DFT results

Compound & Theory & Remark & Result \\
\hline
bcc Na(100)/L12 VIr$_3$(110) interface, coincidence cell 4 & r²SCAN+rVV10 & - & work of separation 1.94 J/m²; shortest distance across 2.87 Å; contact potential -2.05 eV \\
SrO(110)/Ni(111) interface & r²SCAN+rVV10 & this method failed a lab check: a work of adhesion's change between two substrates & work of separation 1.52 J/m²; work of adhesion (at most twice the metal's surface energy) 1.52 J/m²; contact angle 113 degrees \\
LaOBr(001)/Sb(0001) interface & r²SCAN+rVV10 & this method failed a lab check: a work of adhesion's change between two substrates & work of separation 0.190 J/m² \\
fcc Ag(111)/hexagonal K$_3$P(0001) interface & r²SCAN+rVV10 & this method failed a lab check: work of separation & work of separation 0.803 J/m² \\
rock-salt HoS(100)/C15 YPt$_2$(100) interface & r²SCAN+rVV10 & - & work of separation 2.19 J/m²; shortest distance across 2.83 Å; contact potential -2.01 eV \\
L12 VRh$_3$(110)/perovskite CaSnO$_3$(100) interface & r²SCAN+rVV10 & this method failed a lab check: work of separation & work of separation 3.00 J/m² \\
cubic Mo$_3$Ge(111)/cubic AcH$_2$(111) interface & r²SCAN+rVV10 & - & work of separation 2.87 J/m²; shortest distance across 1.87 Å; contact potential 1.75 eV \\
P63/mmc Ti(0001) on P-6m2 WC(10-10), fit 4 & r²SCAN+rVV10 & - & work of separation 6.44 J/m²; shortest distance across 1.94 Å; contact potential -0.709 eV \\
WC-ended W$_2$C(110)/Cu(111) interface & r²SCAN+rVV10 & - & work of separation 3.49 J/m²; work of adhesion (at most twice the metal's surface energy) 3.49 J/m²; contact angle 28.1 degrees; spacing 1.45 Å \\
P4/mmm CoPt(001) on I-42m Cu2ZnGeSe4(001) & r²SCAN+rVV10 & this method failed a lab check: work of separation & work of separation 2.11 J/m² \\
cubic Si(110)/monoclinic La$_2$Si$_2$O$_7$(011) interface & r²SCAN+rVV10 & - & work of separation 0.953 J/m²; shortest distance across 1.71 Å; interface dipole 2.91 eV \\
tetragonal Sn(100)/trigonal SiTe$_2$(0001) interface & r²SCAN+rVV10 & - & work of separation 0.574 J/m²; shortest distance across 3.19 Å; contact potential -0.875 eV \\
tetragonal MnO$_2$(110)/orthorhombic YF$_3$(010) interface & r²SCAN+rVV10 & - & work of separation 0.825 J/m²; shortest distance across 1.83 Å; interface dipole 0.667 eV \\
Im-3m K(100) on Amm2 BaTiO3(100) & r²SCAN+rVV10 & this method failed a lab check: work of separation & work of separation 1.30 J/m² \\
Im-3m Li(100) on P6222 NbSi2(10-10), fit 3 & r²SCAN+rVV10 & - & work of separation 2.23 J/m²; shortest distance across 2.39 Å; contact potential -1.40 eV \\
monoclinic AlGa$_3$N$_4$(010) [wurtzite (11-20)]/hexagonal GaN(11$\bar{2}$0) interface & r²SCAN+rVV10 & - & work of separation 4.43 J/m²; shortest distance across 1.89 Å; interface dipole -0.218 eV \\
tetragonal PtS(112)/tetragonal PrOI(001) interface & r²SCAN+rVV10 & - & work of separation 0.382 J/m²; shortest distance across 2.79 Å; interface dipole 0.963 eV \\
matlockite-type PbBrF(001)/cubic CsF(100) interface & r²SCAN+rVV10 & - & work of separation 0.175 J/m²; shortest distance across 3.99 Å; interface dipole 0.467 eV \\
AcAgP$_2$Se$_6$ in bilayer form & r²SCAN+rVV10 & this method failed a lab check: work of separation & work of separation 0.270 J/m² \\
bcc Na(110)/orthorhombic Cu$_3$Sn(001) interface, coincidence cell 3 & r²SCAN+rVV10 & - & work of separation 1.20 J/m²; shortest distance across 2.70 Å; contact potential -1.73 eV \\
R-3m RbHoO2(10-14) on Pn-3m Cu2O(110), fit 2 & r²SCAN+rVV10 & - & work of separation 1.32 J/m²; shortest distance across 1.84 Å; interface dipole -2.18 eV \\
hexagonal Ti$_2$InN(0001)/cubic TaN(100) interface, coincidence cell 2 & r²SCAN+rVV10 & - & work of separation 3.81 J/m²; shortest distance across 2.07 Å; contact potential 1.79 eV \\
fcc Cu(110)/pyrochlore Gd$_2$Ti$_2$O$_7$(110) interface, coincidence cell 2 & r²SCAN+rVV10 & this method failed a lab check: work of separation & work of separation 1.03 J/m² \\
orthorhombic CsS(011)/hexagonal InGaO$_3$(0001) interface & r²SCAN+rVV10 & - & work of separation 0.384 J/m²; shortest distance across 3.01 Å; interface dipole -3.09 eV \\
P42/mnm CoGa3(001) on Fm-3m Rh2P(100) & r²SCAN+rVV10 & - & work of separation 4.52 J/m²; shortest distance across 2.43 Å; contact potential -0.316 eV \\
CaTiO$_3$(001)/W(110) interface & r²SCAN+rVV10 & this method failed a lab check: a work of adhesion's change between two substrates & work of separation 1.97 J/m²; work of adhesion (at most twice the metal's surface energy) 1.97 J/m²; contact angle 120 degrees \\
P63/mmc Cd(0001) on Fm-3m MgO(100) & r²SCAN+rVV10 & this method failed a lab check: work of separation & work of separation 0.509 J/m² \\
tetragonal NbO$_2$(100)/hexagonal MoTe$_2$(0001) interface & r²SCAN+rVV10 & - & work of separation 0.352 J/m²; shortest distance across 3.24 Å; interface dipole -0.504 eV \\
cubic Mo$_3$Si(110)/cubic AlAs(110) interface & r²SCAN+rVV10 & this method failed a lab check: work of separation & work of separation 3.02 J/m² \\
Fm-3m TiN(100) on R-3c TeO3(10-11) & r²SCAN+rVV10 & this method failed a lab check: work of separation & work of separation 3.49 J/m² \\
fluorite CaF$_2$(111)/cubic RuSi(100) interface, coincidence cell 2 & r²SCAN+rVV10 & - & work of separation 0.659 J/m²; shortest distance across 1.80 Å; interface dipole -1.17 eV \\
body-centered tetragonal In(101)/orthorhombic HfSi(001) interface, coincidence cell 2 & r²SCAN+rVV10 & - & work of separation 1.73 J/m²; shortest distance across 2.70 Å; contact potential 0.160 eV \\